Within r2SCAN+rVV10, AuLa$_2$Te$_4$ (space group P2$_1$/m) is found to have a (ρλ)_max (worst transport axis) of 378 ×10⁻¹⁶ Ω m². AlY$_4$SeS$_2$ (space group P2/m) was studied in r²SCAN, where its unscreened Drude plasma frequency ħω_p equals 3.43 eV, its unscreened plasma energy (minimum over polarisation directions) equals 3.01 eV, its lowest volume plasmon energy E$_p$ equals 12.49 eV, its LSPR quality factor −ε′/ε″ (λ = 633 nm) equals 0.10, its solar absorptance of an opaque sample equals 52 % and its VLT (10 nm film) equals 44 %. Ag$_4$Ba$_2$Sb$_3$As (space group P-4m2) was studied in r2SCAN+rVV10, where its mean Bader effective charge Q$_B$ of Ba equals 1.32 e, its mean Bader effective charge Q$_B$ of Ag equals -0.20 e, its mean Bader effective charge Q$_B$ of Sb equals -0.44 e and its mean Bader effective charge Q$_B$ of As equals -0.54 e. Within r2SCAN+rVV10 shifted to the HSE06 gap, HgCaK$_2$Cl$_6$ (space group R3) is found to have a refractive index perpendicular to the c axis at 589 nm of 1.76 and a refractive index along the c axis at 589 nm of 1.74. Mo$_3$P$_4$O$_{16}$ (space group P2$_1$/c) was studied in r2SCAN+U, where its ΔE$_f$ equals -2.26 eV atom⁻¹. Within r2SCAN shifted to the HSE06 gap, Na2HoSbS4 (space group P2/m, #10) (remark: 4f levels left out) is found to have a calculated absorption onset energy minus bandgap of 0.28 eV, an energy at which direct absorption first reaches 10 per micrometre of 3.04 eV, an optical absorption coefficient for vertical transitions at a wavelength of 589 nm of 0.00 per μm and an ideal solar cell efficiency for a 0.5 μm thick absorber with direct absorption only of 12.6 %. Within HSE, IrNiCoFe (space group Pmmm) is found to have a calculated bandgap of 0.00 eV. half-Heusler SnAuMg (space group F-43m) was studied in r²SCAN, where its C$_{11}$ equals 113 GPa, its C$_{12}$ equals 62.9 GPa and its C$_{44}$ equals 34.3 GPa. Sn$_3$Rh$_9$Y$_3$P$_2$ (space group P-62m) was studied in r²SCAN, where its K$_0$ equals 168 GPa. Within r²SCAN, Ag$_4$Rb$_2$S$_3$ (space group C2/m) is found to have an electron DOS effective mass of 0.32 m0, a N$_C$ (300 K) of 4.5e+18 per cm³, an energy offset of the second conduction band from the first of 0.99 eV, an effective mass of holes of 0.47 m0, a valence-band density-of-states effective mass of 1.0 m0 and a hole effective density of states (Nv) at room temperature of 2.5e+19 per cm³. Within r²SCAN, Cs$_3$P$_6$N$_{11}$ (space group P4$_1$32) is found to have a number of electrons in occupied 5p states per Cs atom of 6.0, a normalized first moment of the occupied Cs 5p projected density of states about the VBM of -7.45 eV, a number of electrons in occupied 3p states per P atom of 1.5, a normalized first moment of the occupied P 3p projected density of states about the VBM of -6.85 eV, a number of electrons in occupied 2p states per N atom of 4.4 and a normalized first moment of the occupied N 2p projected density of states about the VBM of -3.48 eV. Sc2PdCuGa4 (space group Amm2) was studied in r²SCAN, where its G-modulus equals 64.9 GPa, its Young's modulus of elasticity equals 163 GPa, its ν equals 0.26, its density equals 6.86 g/cm³, its bulk modulus −V(∂P/∂V) equals 113 GPa and its A$_U$ equals 0.48. PdBa$_3$P$_4$ (space group Immm) was studied in r2SCAN+rVV10, where its shortest P–P distance equals 2.24 Å, its d$_{NN}$(Pd–P) equals 2.43 Å and its d$_{NN}$(Ba–P) equals 3.22 Å. Within r²SCAN, Cu2P7 (space group C2/m) is found to have a K/μ of 1.35, a longitudinal elastic wave velocity (v$_l$) of 6.59 km/s, a shear-wave speed c$_s$ of 4.02 km/s, an average sound speed v$_{avg}$ of 4.44 km/s, a θ$_{Debye}$ of 507 K and a theoretical minimum κ$_L$ of 1.2 W m⁻¹ K⁻¹. Within r²SCAN, NdAuAs2 (space group Pnma, #62) is found to have an unscreened Drude plasma frequency ħω_p of 2.31 eV, an unscreened plasma energy (minimum over polarisation directions) of 1.03 eV, a lowest volume plasmon energy E$_p$ of 14.46 eV, a solar absorptance of an opaque sample of 51 %, a VLT (10 nm film) of 20 % and a spectral width of the hyperbolic regime of 0.05 eV. V12PdSi3 (space group Pmmm) was studied in r²SCAN, where its palladium electric field gradient (V$_{zz}$) equals -2.89 ×10²¹ V/m², its η$_Q$(Pd) equals 0.07, its Pd quadrupolar coupling constant C$_Q$ (absolute value) equals 46.1 MHz and its highest nuclear quadrupole resonance frequency of palladium equals 13.8 MHz.